the gas-phase reaction Mo(cyclo[CH2CHCHCHCHCHCH])(CO)2 + SiF(OH)(OSiH3)2 → MoH(cyclo[CH2CHCHCHCHCHCH])(OSiF(OSiH3)2)(CO)2 (second reactant: a molecular model of a silanol beside a fluoride; surface modeled: silica) was studied in ωB97X-D3(BJ), where its Hirshfeld charge of Mo in the first reactant equals 0.37 e, its internuclear distance of the reacting H–O bond in the second reactant equals 0.96 angstrom and its Mayer bond order in reactant 2 of the H–O bond involved in the reaction equals 0.93.
Within ωB97X-D3(BJ), the gas-phase reaction MoO2Br2 + HOSiH2OSiH2OH → MoO(OSiH2OSiH2OH)(OH)Br2 (second reactant: a molecular model of a pair of neighbouring silanols; surface modeled: silica) is found to have a Hirshfeld charge of Mo in the first reactant of 0.83 e, a H-O distance (shorter reacting bond in the second reactant) of 0.96 Å, a H-O Mayer bond order (shorter reacting bond in the second reactant) of 0.94, a H-O distance (longer reacting bond in the second reactant) of 0.97 Å and a H-O Mayer bond order (longer reacting bond in the second reactant) of 0.93.
Within ωB97X-D3(BJ), the formation of MoH(BH2O)Cl4 from MoOCl4 and BH3 via gas-phase addition is found to have a Hirshfeld charge of Mo in the first reactant of 0.82 e, an internuclear distance of the reacting B–H bond in the second reactant of 1.20 angstrom, a Mayer bond order in reactant 2 of the B–H bond involved in the reaction of 0.98 and a net atomic charge of B in the second reactant from Hirshfeld analysis of 0.18 e.
Within ωB97X-V, the gas-phase oxidative addition MoCp(CO)(NO) + SiH2Cl2 → MoH(SiHCl2)Cp(CO)(NO) is found to have a Hirshfeld charge of Mo in the first reactant of 0.43 e.
the gas-phase reaction Mo(CO)5 + cyclo[NHSiH2NHSiH2] → MoH(cyclo[NSiH2NHSiH2])(CO)5 (second reactant: a molecular model of a silazane ring of two Si; surface modeled: silicon nitride) was studied in ωB97X-D3(BJ), where its Hirshfeld charge of Mo in the first reactant equals 0.27 e.
the gas-phase addition Mo((CH3)3CN)2(N(CH3)2)2 + NH3 → Mo((CH3)3CNH)((CH3)3CN)(N(CH3)2)2(NH2) was studied in ωB97X-D3(BJ), where its Hirshfeld charge of Mo in the first reactant equals 0.76 e, its internuclear distance of the reacting H–N bond in the second reactant equals 1.01 angstrom and its Mayer bond order in reactant 2 of the H–N bond involved in the reaction equals 1.00.
Within ωB97X-D3(BJ), the gas-phase reaction Mo(CO)5 + B(OH)(OSiH3)2 → MoH(OB(OSiH3)2)(CO)5 (second reactant: a molecular model of boron's hydroxyl; surface modeled: silica) is found to have a Hirshfeld charge of Mo in the first reactant of 0.27 e, an internuclear distance of the reacting H–O bond in the second reactant of 0.96 angstrom and a Mayer bond order in reactant 2 of the H–O bond involved in the reaction of 0.91.
the gas-phase reaction Mo(cyclo[CH2CHCHCHCHCHCH])(CO)2 + HOSiH2OSiH2OH → MoH(cyclo[CH2CHCHCHCHCHCH])(OSiH2OSiH2OH)(CO)2 (second reactant: a molecular model of a pair of neighbouring silanols; surface modeled: silica) was studied in ωB97X-D3(BJ), where its Hirshfeld charge of Mo in the first reactant equals 0.37 e, its internuclear distance of the reacting H–O bond in the second reactant equals 0.97 angstrom and its Mayer bond order in reactant 2 of the H–O bond involved in the reaction equals 0.93.